First-principles data

With mBEEF, we obtain for La6In2Al (P-62m) (remark: doubtful: it includes the strain energy of another functional's geometry) a heat of formation of -0.40 eV per atom.
Calculations on CdIn₄As₄Se (R3m) with HSE06 yield a heat of formation of -0.43 eV per atom.
Calculations on Bi₅SbTe₉ (Cm) with r2SCAN+D3(BJ) yield a heat of formation of -0.24 eV per atom.
Calculations on ordered Zn₀.₅Hg₀.₅Se₀.₅Te₀.₅ (C2) with GGA-PBEsol yield a heat of formation of -0.33 eV per atom.